First-principles data

## monoclinic Li$_6$Au$_2$IBr$_3$ (space group C2)
hybrid DFT (HSE06) results
electron effective mass: 0.48 m0

## tetragonal CaWS$_4$ (space group I4$_1$/a)
optB88-vdW results
electron effective mass: 0.85 m0

## tetragonal Ba$_3$GeSe$_5$ (space group I4/mcm)
DFT (r2SCAN) results
electron effective mass: 0.56 m0

## Al7P4As3 (space group R3)
DFT-PBEsol results
electron effective mass: 0.31 m0

## orthorhombic Mg$_3$HgS$_3$Te (space group Pmm2)
DFT-PBEsol results
electron effective mass: 0.17 m0

## Ba3Ga2WO9 (space group P-3m1)
r2SCAN+D3(BJ) results
remark: doubtful
electron effective mass: 1.59 m0

## KBiSeTe (space group R3m)
DFT-PBEsol results
electron effective mass: 0.15 m0

## MgCdMn4Te6 (space group P3m1)
MS0 results
remark: not the ground state
electron effective mass: 3.46 m0